compound & symmetry & functional & average volume per atom [Å^3/atom] \\
\hline
Cu8Cr4Ge3O16 & P2/m & r2SCAN+U & 11.0 \\